DFT results

According to optB88-vdW, Br<sub>2</sub>H<sub>2</sub>OSZr<sub>2</sub> (Pm, monoclinic) has a conduction-band effective mass of 1.87 m_e.

According to HSE03, anatase O<sub>2</sub>Ti (I4<sub>1</sub>/amd, tetragonal) has a calculated E<sub>gap</sub> of 3.3 eV. Experiment gives it a band gap of 3.2 eV (anatase, bulk value).

At the GGA-PBEsol level, MgCo4Zn3 (P4/mmm) (remark: doubtful: it relaxed to a cell whose proportions differ from the given one's by over 8%) shows a mean density of states in a window of roughly ±0.2 eV centred on E<sub>F</sub> of 1.523 states/eV per atom, a spin polarization around the Fermi energy of -78.20 % and a largest atomic spin magnetic moment of 1.140 μB.

At the DFT-LDA level, In2ZrCl6 (R-3) (remark: doubtful: the result may have an error that comes from the set-up or the analysis) shows a conduction-band effective mass of 1.64 m_e.

At the r²SCAN+D3(BJ) level, 1T-HfS<sub>2</sub> shows a V/N of 22 A^3/atom.

According to r2SCAN meta-GGA, La4Ag2MgGa (R-3m) has a mean density of states in a window of roughly ±0.2 eV centred on E<sub>F</sub> of 1.136 states/eV per atom.

According to GGA-PBEsol, Fe<sub>2</sub>Ni<sub>5</sub>Pt (Cmmm, orthorhombic) (+0.5% biaxial strain in the (001) plane) has a mean density of states in a window of roughly ±0.2 eV centred on E<sub>F</sub> of 0.794 states/eV per atom, a spin polarization around the Fermi energy of -59.59 %, a largest atomic spin magnetic moment of 2.906 μB, a strain-induced change in total energy of 0.434 meV/atom and an average in-plane stress (tensile positive) of 1.303 GPa.

At the WC level, CoMn (Pm-3m, cubic) (+4.5% uniaxial strain along [001], other dimensions held) shows a mean density of states in a window of roughly ±0.2 eV centred on E<sub>F</sub> of 0.910 states/eV per atom, an avg. Fermi velocity v<sub>F</sub> of 3.111 10⁵ m/s, a spin polarization around the Fermi energy of 82.43 % and a largest atomic spin magnetic moment of 2.755 μB.

At the PBE0 level, AlO (Imm2, orthorhombic) (-3% biaxial strain in the (010) plane) shows a calculated E<sub>gap</sub> of 3.7 eV.

At the ωB97X level, Al<sub>2</sub>Bi<sub>2</sub>Li<sub>4</sub>S<sub>5</sub>Se<sub>3</sub> (P1, triclinic) (on the lattice of Li4Tl2Al2Se3S5) shows a calculated E<sub>gap</sub> of 5.9 eV.

At the revM11 level, BS (P-3m1, trigonal) shows a calculated E<sub>gap</sub> of 8.0 eV. In the lab, BS (rhombohedral (r-BS), R-3m) shows an optical gap of 3.1 eV (powder, absorption onset at 400 nm, p-type, UV-vis absorption).

According to r2SCAN meta-GGA, CMoNTi<sub>3</sub> (Amm2, orthorhombic) (remark: doubtful: it includes the strain energy of another functional's geometry) has a ΔH<sub>f</sub> of -1.0 eV/atom.

According to GGA-PBEsol, GePbTe<sub>6</sub> (P4/mmm, tetragonal) (+2.4% biaxial strain in the (110) plane) has a mean density of states in a window of roughly ±0.2 eV centred on E<sub>F</sub> of 0.396 states/eV per atom and an average in-plane stress (tensile positive) of 1.433 GPa.

According to GGA-PBEsol, NbO<sub>6</sub>Si<sub>2</sub> (P-31m, trigonal) (+0.75% uniaxial strain along [0001]) has a V/N of 9 A^3/atom.

According to GGA-PBEsol, Ta (Im-3m, cubic) (+3.38% shear strain between [001] and [110]) has a mean density of states in a window of roughly ±0.2 eV centred on E<sub>F</sub> of 1.350 states/eV per atom, an avg. Fermi velocity v<sub>F</sub> of 5.968 10⁵ m/s, a strain-induced change in total energy of 5.222 meV/atom and a σ<sub>shear</sub> of 2.586 GPa.

At the HSEsol level, OSc<sub>3</sub> (R-3c, rhombohedral) shows a calculated E<sub>gap</sub> of 0.0 eV.

At the PET-OMat-S (machine-learned potential) level, wurtzite AlSb (P63mc) shows a ΔH<sub>f</sub> of -0.1 eV/atom. Measurements on AlSb (F-43m) find a formation enthalpy of -0.26 eV/atom.

At the r2SCAN meta-GGA level, FeSi<sub>2</sub>Ti<sub>2</sub> (P4/mbm, tetragonal) (+0.5% biaxial strain in the (100) plane) shows a mean density of states in a window of roughly ±0.2 eV centred on E<sub>F</sub> of 0.439 states/eV per atom, a spin polarization around the Fermi energy of -20.03 % and a largest atomic spin magnetic moment of 2.280 μB.

According to PBEsol+DMFT, Pt<sub>3</sub>Ti<sub>5</sub> (P4/mmm, tetragonal) has a calculated E<sub>gap</sub> of 0.0 eV.

According to SCAN, C3Si7 (Cm) (+2.4% biaxial strain in the (001) plane) has a mean density of states in a window of roughly ±0.2 eV centred on E<sub>F</sub> of 0.086 states/eV per atom.

According to GGA-PBEsol, FeTa<sub>5</sub> (P4/mmm, tetragonal) has a V/N of 16 A^3/atom.

According to r2SCAN meta-GGA, GaP<sub>3</sub>Sb<sub>2</sub> (Immm, orthorhombic) has a ΔH<sub>f</sub> of 0.1 eV/atom.

At the HSE06 hybrid DFT level, ClCoTe (C2/m, monoclinic) shows a calculated E<sub>gap</sub> of 1.6 eV.

At the PBEsol0 level, Al<sub>4</sub>Ga<sub>4</sub>S<sub>4</sub>SeTe<sub>3</sub> (P3m1, trigonal) (-4.5% uniaxial strain along [11-20], other dimensions held) shows a calculated E<sub>gap</sub> of 1.6 eV.